DFT results

Formula & Symmetry & Case & Method & Surface energy γ [J/m²] \\
\hline
In2AlN3 & P-3m1 & (10-10) surface, 13.6 Å film & r2SCAN+D3(BJ) & 2.5 \\